| Compound | Symmetry | Method | Result |
|---|---|---|---|
| Gd<sub>3</sub>YV<sub>4</sub>O<sub>16</sub> | C222 | DFT-r2SCAN | first-neighbor distance r(V–O) 1.71 angstrom; first-neighbor distance r(Y–O) 2.31 angstrom; first-neighbor distance r(Gd–O) 2.33 angstrom |
| K<sub>2</sub>TlCeSe<sub>4</sub> | P2/m | r2SCAN+rVV10 | modulus of the Ce atomic spin moment with SO coupling 0.73 Bohr magnetons; net spin moment with SOC 0.69 μB per formula unit |
| KNiRhF<sub>6</sub> | Imma | r2SCAN+U | E<sub>hull</sub> 16 meV/atom; theoretical density 3.89 g/cm3 |
| Pd<sub>4</sub>Cu<sub>3</sub>Ag | P4/mmm | DFT-r2SCAN | imaginary part of the interband dielectric function at 3 eV 9.7; imaginary part of the interband dielectric function at 5 eV 5.4 |